First-principles data

O vacancy in the near-interface region of amorphous Al2O3 on (001)-oriented bixbyite In2O3, 4.7 Å into the bixbyite In2O3 from interface 1, total charge 0, reaction: the O vacancy + H2 → 2 H on its cations | r²SCAN+rVV10 (remark: one path at one site in one model; an end point may not be fully relaxed; not checked against measurements) | ΔE_TS vs. neutral site + H2(g): 1.65 eV | FS energy referenced to the separated reactants, neutral site and gas-phase H2: 0.33 eV
Ru(0001) surface with a 1/4 ML p(2×2) oxygen adlayer in hcp hollow sites, C atom (bonded to O and 2 C) of intact adsorbed hexafluoroacetylacetone (enol), adsorbed at a surface density of 0.99 × 10¹⁴ per cm² | r²SCAN ΔSCF on r²SCAN+rVV10 geometries (remark: its lab check passed, but had no case like this) | C 1s binding energy (referenced to the Fermi level, calibrated to one measured line): 285.77 eV
NH3 adsorbed on monolayer WS2 (freestanding), adsorbed without dissociation, 0.72/nm² | r²SCAN+rVV10 | Bader net charge on the adsorbed molecule or its fragments: 0.03 e | adsorbate-induced shift of the vacuum level: -0.44 eV
InAs (indium monoarsenide) (F-43m), He interstitial at the (111) coherent twin boundary, ortho-twin, in the 0 charge state | r2SCAN meta-GGA (remark: not checked against measurements) | minimum segregation energy over the fault sites (E_seg < 0 when bound): -0.164 eV
non-crystalline InGaZnO4, Ga atom (with a share of the trapped electrons; neighbours O at 1.87, 1.92 and 1.96 Å; nearest metal Zn at 2.35 Å; 2.56 Å from the defect) at interstitial H (charge -1; as a hydroxyl; nearest metals Zn at 2.3 Å, Zn at 2.5 Å, Ga at 2.6 Å, Zn at 2.6 Å and Ga at 2.7 Å) | LAK on r²SCAN geometries (remark: such values missed their lab check; a learned potential made the glass; metals trap two of the electrons, and in HSE06 such forms are almost never as stable as charge +1) | ⁷¹Ga quadrupolar coupling constant C_Q: -22.8 MHz | EFG asymmetry parameter η: 0.45
freestanding (100)-oriented ZrO2 thin film 4 cation layers thick, cut from the ferroelectric orthorhombic Pca2_1 phase, polar axis: c, adsorbed H2O: 2 per face, cell area: 26 Å² | HSE06 on r²SCAN+rVV10 geometries (remark: not checked against measurements; sensitive to the arrangement of H; the k-mesh can miss a band edge) | ionization energy averaged over both surfaces: 7.20 eV | χ (mean of both faces): 1.42 eV | calculated bandgap energy (counting any surface states): 5.8 eV
fluorinated rutile SnO2(110) slab with 9.3 surface F per nm², reaction Sn* + 4 F* + 3 SiCl4(g) → Sn vacancy + SnFCl3(g) + 3 SiFCl3(g) at a top Sn atom (originally bonded to 5 O and 1 F), A = 1.29 nm² per surface cell | HSE06-D3(BJ)//r²SCAN+rVV10 (remark: r2SCAN+rVV10 missed its lab check on which materials etch; sensitive to the slab's thickness) | overall reaction energy per atom removed: 3.03 eV
3-atom silver cluster supported on hydroxylated α-Al2O3(0001) bearing 15.3 bridging OH per square nanometre, lowest total energy among the structures sampled, no cluster-surface reaction | r²SCAN+rVV10 (remark: this method missed its lab check) | average adatom–adatom binding energy per atom of the cluster, isolated-adatom reference (positive = attractive): 0.80 eV | ΔE for detaching one adatom to infinite separation on the surface: 0.82 eV | energy per atom relative to the bulk metal: 1.73 eV | per-atom atomisation energy of the adsorbed cluster into gas-phase atoms, leaving the clean slab: 1.45 eV
HfN (hafnium(III) nitride) (Fm-3m), aluminum replacing nitrogen | RPBE on r²SCAN geometries (remark: not checked against measurements) | dissolution energy of Al with bulk Al and N2 as reference states: 7.45 eV
the transition state of the gas-phase protolysis Rh(CH2CHCH2)3 + (CH3)2NNH2 → Rh(CH3N(CH3)NH)(CH2CHCH2)2 + CH3CHCH2, singlet path | ωB97X-D3(BJ) | magnitude of the imaginary vibrational frequency: 1344 cm-1 | Hirshfeld charge of the first reactant fragment: 0.03 e
aqueous cleavage of the Si-Si bond of Si(OSiH3)3-SiH3 (a cluster model of silicon under its native oxide) by HF, extra explicit waters: 3, etchant: 1 M, mechanism: associative | ωB97M-V/SMD//B3LYP-D4 (remark: this method missed its lab check) | ΔG(separated reactants → reactant complex) at 25 °C: 36.9 kJ mol⁻¹ | free energy of activation from the separated reactants to the first transition state at 25 °C (Si–F bond formation with 2 hydrogen transfers): 59.9 kJ mol⁻¹ | relative free energy ΔG of the adduct IM1 at 25 °C (separated reactants taken as zero): 54.7 kJ mol⁻¹ | Gibbs free energy of TS2 (Si–Si bond cleavage) relative to the separated reactants at 25 °C: 99.8 kJ mol⁻¹ | relative Gibbs energy ΔG of INT2 (bond cleaved, incoming group bound to the central atom, 25 °C, separated reactants as zero): 83.0 kJ mol⁻¹ | free energy of the H-transfer transition state TS3 relative to the isolated reactants at 25 °C: 83.2 kJ mol⁻¹
Mo(110)-(2×1) with 0.5 ML of O in threefold hollow sites, N atom (in C3H3N2; bonded to 2 C, and to 2 Mo of the surface) of reacted imidazole (split into C3H3N2 (on Mo) and H (on Mo)), adsorbed at a surface density of 0.89 × 10¹⁴ per cm² | RPBE ΔSCF on r²SCAN+rVV10 geometries (remark: not checked against measurements; other products may be lower) | core-level N 1s binding-energy shift (relative to N bonded to 2 C in gaseous imidazole, after adding the adsorbate-free surface's work function): -0.28 eV
aqueous oxidation of the Si-H bond of Si(SiH3)(PH2)(OH)-H (a cluster model of silicon with phosphorus) by H2O2, 3 additional explicit water molecules, 1 M etchant, stepwise oxidation | r²SCAN-D4/SMD//B3LYP-D4 (remark: this method missed its lab check; the change with temperature is unreliable) | log10 of the Eyring rate constant per bond (s⁻¹) at 80 °C and 1 M etchant: 1.6
gaseous BCl3 | ωB97X-D3(BJ) | μ_tot: 0.00 D
atomic I adsorbed on Si-terminated MnP-type RhSi(011) (axes b < a < c) | rev-vdW-DF2 | change in zero-point vibrational energy (ZPVE) upon adsorption: 0.01 eV | net adsorbate charge (Bader partitioning of the electron density): -0.20 e | work function change upon adsorption at one adsorbate per 1.58 nm²: -0.01 eV | highest adsorbate normal-mode frequency (harmonic approximation): 106 cm-1
second transition state in the aqueous cleavage of the Si-C bond of SiF3-CH3 (a cluster model of a low-k organosilicate) by HF2⁻, 6 further explicit waters, etchant at 1 mol/L, associative path; at this point: Si-F forms and H transfer | ωB97M-V/SMD//B3LYP-D4 | Wiberg bond index of the Si–C bond to the leaving group: 0.75 | central Si atomic charge (IAO): 1.92 e | leaving-carbon IAO charge: -0.94 e | WBI(Si–F, forming): 0.15
O_i defect in amorphous In-Ga oxide, cation ratio In:Ga = 2:1, site whose q = 0 relaxed structure is a peroxide, cation distances 1.96 Å (Ga) and 2.23 Å (Ga) for one O, 1.96 Å (Ga) and 2.28 Å (In) for the other | r2SCAN meta-GGA (remark: a learned potential made the glass; not checked against measurements, and a related check on crystals missed; a single hole may be bound too weakly; one site in one model) | effective correlation energy U_eff: -0.24 eV
the aqueous cleavage of the Ge-Ge bond of GeH2(GeH3)-GeH3 (a cluster model of germanium) by HO2⁻ (keeping its O-O bond), 3 further explicit waters, etchant at 1 mol/L, direct path with no adduct | ωB97M-V/SMD//B3LYP-D4 (remark: this method missed its lab check; no saddle was found, so a constrained structure stands in for it; a structure keeps a stray imaginary mode) | electronic energy of the first transition state relative to the separated reactants (Ge-O forms and Ge-Ge breaks): 42.3 kJ/mol
p(2×2) asymmetric-dimer reconstruction of clean Si(100), surface Si atom (bonded to 3 Si, and to C of the adsorbate; 0.2 Å below the adsorbate-free surface's top heavy atom) beside reacted ZnMe2 (split into CH3Zn (on Si) and CH3 (on Si)), adsorbed at a surface density of 0.85 × 10¹⁴ per cm² | r²SCAN on r²SCAN+rVV10 geometries (remark: other products may be lower) | Q_Bader of Si (ground state): 0.84 e | q_Bader(Si) with the core hole (hole charge included): -0.61 e
interstitial F in non-crystalline Ga2O3, site occupied as fluoride at defect charge -1, F shared by two Ga cations 1.83 and 2.23 Å away, electron chemical potential at the CBM, ½F2 reference state | DD-PBE0 (remark: a learned potential made the glass; not checked against measurements; one site in one model) | E_f (q = -1): -4.61 eV
Pca21-phase ZrO2 with Mo on 6.25% and vacancies on 3.12% of the cation sites, the vacancies compensating the dopant charge, zero external stress, single Zr29Mo2O64 SQS cell, concerted ferroelectric switching via tetragonal geometry | DFT (PBEsol) (remark: not checked against measurements) | polarization reversal barrier: 34.3 meV per formula unit | relative energy of the reversed state (initial state = 0, dopants not redistributed): 4.1 meV per formula unit | P_sp (half the switching charge along c): 53.8 μC/cm2
amorphous 2:3:1 indium-gallium-zinc oxide, In atom (neighbours O at 2.07, 2.09, 2.09, 2.16 and 2.32 Å; nearest metal Ga at 3.11 Å; 2.13 Å from the defect) at an O vacancy (charge +1; the missing O was bonded to 1 In and 2 Ga; nearest metals Ga at 1.7 Å, In at 2.1 Å, Ga at 2.6 Å, Ga at 2.6 Å and Ga at 3.4 Å) | HSE06 on r²SCAN geometries (remark: not checked against measurements; a learned potential made the glass; this method's Ga and In couplings were 30 to 70% too small in two measured radicals; the isotropic part lacks core polarization; this form is never the stable one in HSE06) | isotropic ¹¹⁵In HFCC: 355 MHz | ¹¹⁵In HFCC (smallest-magnitude principal component): 332 MHz | ¹¹⁵In hyperfine coupling tensor principal component (intermediate in magnitude): 333 MHz | strongest principal hyperfine coupling to the indium-115 nucleus: 401 MHz
reaction CH3O(a) → CH3(a) + O(a) on Al-terminated γ-TiAl(110) | rev-vdW-DF2 (remark: this method missed its lab check; the program warned about an electronic state) | E_a from the adsorbed reactant: 1.09 eV
gas-phase reaction BCl2(NEt2) → BCl2 + NEt2 | PBE0-D3(BJ) (remark: not checked against measurements) | enthalpy of bond dissociation at 298 K: 503.3 kJ mol⁻¹ | reaction entropy ΔS_r (298 K, 1 bar): 199 J/(mol K)
Al substituting for Si at the coincidence interface of C54 TiSi2(001) with Si-terminated 3C-SiC(111), one solute atom per 0.59 nm², matched at 3:7 surface cells, rotated by 10.7°, SiC strained by 1.6% and 1%, with a the shortest axis and c the longest | DFT (PBEsol) (remark: the same calculation in r2SCAN missed its lab check; an idealized interface, with no sites tried inside the SiC) | solute-induced change in the work of separation per solute atom in the Rice-Wang model, solute on the TiSi2 side after fracture (negative = embrittling): 0.27 eV
Ge (germanium) (Fd-3m), constant hydrostatic P = 8 GPa, tension ∥ [100], other σ_ij relaxed, σ and ε referenced to the state under P alone | r2SCAN meta-GGA (remark: past the first instability in r2SCAN) | transverse strain ε_[010] under an applied tensile strain of 22.5%: -5.3 % | transverse strain ε_[010] under an applied tensile strain of 23.5%: -5.7 % | transverse strain ε_[010] under an applied tensile strain of 25%: -6.2 % | transverse strain ε_[010] under an applied tensile strain of 27.5%: -7.5 %
Rh (metallic rhodium) (Fm-3m), atomic oxygen adsorbed on the (111) surface, unreconstructed (557) vicinal, 13.1 Å wide terraces bounded by close-packed A steps (square microfacets), O in mid-terrace hcp hollows with 3 bonds to terrace Rh, adsorbates 8.0 Å apart parallel to the steps | RPBE on rescaled PBEsol geometries (remark: not checked against measurements) | energy relative to the most stable terrace site: 0.09 eV
aqueous [Ca(NO3)(H2O)6]⁺, dodecahedral, singlet, ligand bound by 2 O; ligand, in any protonation state: nitrate | B3LYP-D4/C-PCM with 12 explicit outer waters | average distance between Ca and the ligand's coordinating O: 2.569 Å | average calcium–water bond length: 2.464 Å | number of H-bonds donated by the solute to the outer waters: 11 | number of hydrogen bonds accepted from outer-sphere water molecules: 4
amorphous 1:3:2 indium-gallium-zinc oxide, O atom (bonded to 2 Ga and 1 Zn; 3.10 Å from the defect) at an O vacancy (charge +2; the missing O was bonded to 3 Ga; nearest metals Ga at 1.9 Å, Ga at 1.9 Å, Ga at 2.4 Å, Zn at 2.7 Å and Zn at 3.1 Å) | r2SCAN meta-GGA (remark: not checked against measurements; a learned potential made the glass; without the cell's charged background, about 0.2 eV higher per unit of positive charge; with the core hole its sign may differ) | initial-state contribution to the O 1s binding energy shift from the average over O atoms in the defect-free film: -0.39 eV | ΔE_B(O 1s, initial state) with respect to the same site in the defect-free cell: 0.19 eV
CH3CCH* dissociation to CH3CC* and H* on the Mo/N termination of β-Mo2N(001) | harmonic transition-state theory on rev-vdW-DF2 (remark: this method missed its lab check on barriers) | log₁₀ of the forward rate constant k_f (s⁻¹) at 200 °C: 10.1 | log₁₀ of the forward rate constant k_f (s⁻¹) at 300 °C: 10.8 | log₁₀ of the forward rate constant k_f (s⁻¹) at 400 °C: 11.3 | log10(k_rev/s⁻¹) at 300 °C, per site at unit coverages: 8.0 | log10 of the probability of reaction per surface impingement from the gas at 300 °C: 0.0
solid W(C2HF2N)(CO)5 (C2HF2N has SMILES [C-]#[N+]C(F)F), molecular solid, P-1, 2 f.u. per primitive cell, assumed isostructural with the chromium analogue | PBE0-D4//rev-vdW-DF2 (remark: the same calculation in rev-vdW-DF2 missed its lab check on differences between like compounds) | electronic sublimation energy (no vibrational corrections): 92.6 kJ mol⁻¹ | latent heat of sublimation at 298 K: 87.0 kJ mol⁻¹ | D4 dispersion correction to the static sublimation energy: 96.0 kJ mol⁻¹
beta-trisilicon tetranitride (P6_3/m), tantalum replacing silicon, charge 0, spin 1/2, about Cs symmetry, nucleus: Si with 4 N at 1.70 to 1.73 Å, 3.2 Å from the atom with the most spin | HSE06 hybrid DFT | spin density integrated over the atom's Voronoi cell: 0.007 electrons | l = 0 projected spin population in the atom's PAW sphere: 0.003 electrons | p-orbital spin population in the atom's PAW sphere: 0.005 electrons | integrated d spin density inside the atomic PAW sphere: 0.001 electrons